First-principles data

When Mg on C's site next to N on C's site in C (space group Fd-3m) (in its lowest form at each charge) is calculated with HSE06, the change in formation energy at a hydrostatic volume change of -1.5% (charge +1, Fermi level at the valence band top) is 434 meV, the change in formation energy at a hydrostatic volume change of +1.5% (charge +1, Fermi level at the valence band top) is -427 meV, the change in formation energy at -2% biaxial strain in the (001) plane in the most favourable orientation (charge +1, Fermi level at the valence band top) is 1112 meV, the change in formation energy at +2% biaxial strain in the (001) plane in the most favourable orientation (charge +1, Fermi level at the valence band top) is -791 meV, the change in formation energy at -1% strain under uniaxial stress along [110] in the most favourable orientation (charge +1, Fermi level at the valence band top) is 258 meV and the change in formation energy at +1% strain under uniaxial stress along [110] in the most favourable orientation (charge +1, Fermi level at the valence band top) is -226 meV. When N on C's site next to Ti on Si's site in 4H-SiC (space group P63mc) (in its lowest form at each charge) is calculated with HSE06 (remark: not checked against measurements), the change in formation energy at a hydrostatic volume change of -1.5% (charge +1, Fermi level at the valence band top) is 48 meV, the change in formation energy at a hydrostatic volume change of +1.5% (charge +1, Fermi level at the valence band top) is -46 meV, the change in formation energy at -2% biaxial strain in the (001) plane (charge +1, Fermi level at the valence band top) is 291 meV, the change in formation energy at +2% biaxial strain in the (001) plane (charge +1, Fermi level at the valence band top) is -142 meV, the change in formation energy at -1% strain under uniaxial stress along [100] in the most favourable orientation (charge +1, Fermi level at the valence band top) is 74 meV and the change in formation energy at +1% strain under uniaxial stress along [100] in the most favourable orientation (charge +1, Fermi level at the valence band top) is -28 meV. When antisite gallium on the arsenic sublattice (Ga<sub>As</sub>) in gallium monoarsenide (global-minimum configuration found for each charge state) is calculated with HSE06, the change in formation energy at a hydrostatic volume change of -1.5% (charge -2, Fermi level at the valence band top) is 47 meV, the change in formation energy at a hydrostatic volume change of +1.5% (charge -2, Fermi level at the valence band top) is -50 meV, the change in formation energy at -2% biaxial strain in the (001) plane in the most favourable orientation (charge -2, Fermi level at the valence band top) is -99 meV, the change in formation energy at +2% biaxial strain in the (001) plane in the most favourable orientation (charge -2, Fermi level at the valence band top) is -362 meV, the change in formation energy at -1% strain under uniaxial stress along [110] in the most favourable orientation (charge -2, Fermi level at the valence band top) is -102 meV and the change in formation energy at +1% strain under uniaxial stress along [110] in the most favourable orientation (charge -2, Fermi level at the valence band top) is -88 meV. When the iron-arsenic pair (Fe<sub>Ga</sub>–As<sub>N</sub>) in gallium mononitride (global-minimum configuration found for each charge state) is calculated with HSE06 (remark: not checked against measurements), the change in formation energy at a hydrostatic volume change of -1.5% (charge +1, Fermi level at the valence band top) is 297 meV, the change in formation energy at a hydrostatic volume change of +1.5% (charge +1, Fermi level at the valence band top) is -290 meV, the change in formation energy at -2% biaxial strain in the (001) plane (charge +1, Fermi level at the valence band top) is 889 meV, the change in formation energy at +2% biaxial strain in the (001) plane (charge +1, Fermi level at the valence band top) is -709 meV, the change in formation energy at -1% strain under uniaxial stress along [100] in the most favourable orientation (charge +1, Fermi level at the valence band top) is 184 meV and the change in formation energy at +1% strain under uniaxial stress along [100] in the most favourable orientation (charge +1, Fermi level at the valence band top) is -112 meV. When the yttrium-carbon pair (Y<sub>Al</sub>–C<sub>Al</sub>) in α-aluminium oxide (space group No. 167) (global-minimum configuration found for each charge state) is calculated with HSE06 (remark: not checked against measurements), the change in formation energy at a hydrostatic volume change of -1.5% (charge +1, Fermi level at the valence band top) is 369 meV, the change in formation energy at a hydrostatic volume change of +1.5% (charge +1, Fermi level at the valence band top) is -376 meV, the change in formation energy at -2% biaxial strain in the (001) plane (charge +1, Fermi level at the valence band top) is 646 meV, the change in formation energy at +2% biaxial strain in the (001) plane (charge +1, Fermi level at the valence band top) is -491 meV, the change in formation energy at -1% strain under uniaxial stress along [100] in the most favourable orientation (charge +1, Fermi level at the valence band top) is 76 meV and the change in formation energy at +1% strain under uniaxial stress along [100] in the most favourable orientation (charge +1, Fermi level at the valence band top) is -122 meV. When the tin-carbon pair (Sn<sub>Si</sub>–C<sub>O</sub>) in alpha-quartz silicon(IV) oxide (space group No. 154) (global-minimum configuration found for each charge state) is calculated with HSE06 (remark: the supercell may bias an open shell's anisotropy; not checked against measurements), the change in formation energy at a hydrostatic volume change of -1.5% (charge -1, Fermi level at the valence band top) is 76 meV, the change in formation energy at a hydrostatic volume change of +1.5% (charge -1, Fermi level at the valence band top) is -74 meV, the change in formation energy at -2% biaxial strain in the (001) plane (charge -1, Fermi level at the valence band top) is 195 meV, the change in formation energy at +2% biaxial strain in the (001) plane (charge -1, Fermi level at the valence band top) is -194 meV, the change in formation energy at -1% strain under uniaxial stress along [100] in the most favourable orientation (charge -1, Fermi level at the valence band top) is 19 meV and the change in formation energy at +1% strain under uniaxial stress along [100] in the most favourable orientation (charge -1, Fermi level at the valence band top) is -88 meV. When the tantalum-strontium pair (Ta<sub>Hf</sub>–Sr<sub>Hf</sub>) in m-hafnium dioxide (global-minimum configuration found for each charge state) is calculated with HSE06 (remark: not checked against measurements), the change in formation energy at a hydrostatic volume change of -1.5% (charge -1, Fermi level at the valence band top) is 188 meV, the change in formation energy at a hydrostatic volume change of +1.5% (charge -1, Fermi level at the valence band top) is -190 meV, the change in formation energy at -2% biaxial strain in the (001) plane (charge -1, Fermi level at the valence band top) is 429 meV, the change in formation energy at +2% biaxial strain in the (001) plane (charge -1, Fermi level at the valence band top) is -432 meV, the change in formation energy at -1% strain under uniaxial stress along [100] (charge -1, Fermi level at the valence band top) is 101 meV and the change in formation energy at +1% strain under uniaxial stress along [100] (charge -1, Fermi level at the valence band top) is -108 meV. When the vacancy-hafnium pair (v<sub>N</sub>–Hf<sub>Al</sub>) in aluminium nitride (global-minimum configuration found for each charge state) is calculated with HSE06 (remark: not checked against measurements), the change in formation energy at a hydrostatic volume change of -1.5% (charge 0) is 114 meV, the change in formation energy at a hydrostatic volume change of +1.5% (charge 0) is -118 meV, the change in formation energy at -2% biaxial strain in the (001) plane (charge 0) is 262 meV, the change in formation energy at +2% biaxial strain in the (001) plane (charge 0) is -312 meV, the change in formation energy at -1% strain under uniaxial stress along [100] in the most favourable orientation (charge 0) is 30 meV and the change in formation energy at +1% strain under uniaxial stress along [100] in the most favourable orientation (charge 0) is -94 meV. We ran HSE06 on the titanium-aluminum pair (Ti<sub>Hf</sub>–Al<sub>Hf</sub>) in ordered Hf<sub>0.5</sub>Zr<sub>0.5</sub>O<sub>2</sub> (space group No. 7) (ordered phase of the alloy, minimum-energy defect configuration at each q) (remark: the pair may not be bound; the supercell may bias an open shell's anisotropy; not checked against measurements) and found that its change in formation energy at a hydrostatic volume change of -1.5% (charge -3, Fermi level at the valence band top) is 53 meV, its change in formation energy at a hydrostatic volume change of +1.5% (charge -3, Fermi level at the valence band top) is -58 meV, its change in formation energy at -2% biaxial strain in the (001) plane (charge -3, Fermi level at the valence band top) is 6 meV, its change in formation energy at +2% biaxial strain in the (001) plane (charge -3, Fermi level at the valence band top) is -153 meV, its change in formation energy at -1% strain under uniaxial stress along [100] (charge -3, Fermi level at the valence band top) is -22 meV and its change in formation energy at +1% strain under uniaxial stress along [100] (charge -3, Fermi level at the valence band top) is 0 meV. We ran HSE06 on C on O's site next to Nb on Zr's site in monoclinic ZrO2 (space group P21/c) (in its lowest form at each charge) (remark: the supercell may bias an open shell's anisotropy; not checked against measurements) and found that its change in formation energy at a hydrostatic volume change of -1.5% (charge -2, Fermi level at the valence band top) is 106 meV, its change in formation energy at a hydrostatic volume change of +1.5% (charge -2, Fermi level at the valence band top) is -60 meV, its change in formation energy at -2% biaxial strain in the (001) plane (charge -2, Fermi level at the valence band top) is 325 meV, its change in formation energy at +2% biaxial strain in the (001) plane (charge -2, Fermi level at the valence band top) is -205 meV, its change in formation energy at -1% strain under uniaxial stress along [100] (charge -2, Fermi level at the valence band top) is 102 meV and its change in formation energy at +1% strain under uniaxial stress along [100] (charge -2, Fermi level at the valence band top) is -96 meV.